{"compound": "Cs2KPuI6 (cesium potassium plutonium iodide)", "space_group": "Fm-3m", "method": "HSE", "calculated minimum direct band gap [eV]": 3.12}
{"compound": "Y4AlSbS9", "space_group": "Aea2", "method": "HSE", "calculated minimum direct band gap [eV]": 3.28, "calculated electronic band gap Eg with SOC included [eV]": 3.14, "calculated SOC-corrected minimum direct gap [eV]": 3.22}
{"compound": "CaY2Se4", "space_group": "P2/m", "method": "HSE", "calculated minimum direct band gap [eV]": 1.93, "calculated electronic band gap Eg with SOC included [eV]": 1.80, "calculated SOC-corrected minimum direct gap [eV]": 1.80}
{"compound": "RbCeTe2 (rubidium cerium telluride)", "space_group": "R-3m", "method": "HSE", "calculated minimum direct band gap [eV]": 2.39}
{"compound": "Y2Au5F21 (yttrium gold fluoride)", "space_group": "P2/c", "method": "HSE", "calculated minimum direct band gap [eV]": 4.16, "calculated electronic band gap Eg with SOC included [eV]": 4.03, "calculated SOC-corrected minimum direct gap [eV]": 4.08}
{"compound": "Ba5Mn3O12F", "space_group": "P63/m", "method": "HSE", "calculated minimum direct band gap [eV]": 3.64}
{"compound": "In2GeTe4", "space_group": "I-42m", "method": "HSE", "calculated minimum direct band gap [eV]": 1.39, "calculated electronic band gap Eg with SOC included [eV]": 0.28, "calculated SOC-corrected minimum direct gap [eV]": 1.21}
{"compound": "LiCmOSe", "space_group": "P4/nmm", "method": "HSE", "calculated minimum direct band gap [eV]": 3.38, "calculated electronic band gap Eg with SOC included [eV]": 3.20}
{"compound": "beta-copper tetraborate", "method": "HSE", "calculated minimum direct band gap [eV]": 4.39}
{"compound": "C4H10Cl3N2O2U", "space_group": "P-1", "method": "HSE", "calculated minimum direct band gap [eV]": 3.09}
{"compound": "CsKCu2I4 (cesium potassium copper iodide)", "space_group": "I222", "method": "HSE", "calculated minimum direct band gap [eV]": 3.82, "calculated electronic band gap Eg with SOC included [eV]": 3.56, "calculated SOC-corrected minimum direct gap [eV]": 3.69}
{"compound": "K2BiHCl6", "space_group": "P1", "method": "HSE", "calculated minimum direct band gap [eV]": 4.87, "calculated electronic band gap Eg with SOC included [eV]": 3.87, "calculated SOC-corrected minimum direct gap [eV]": 3.92}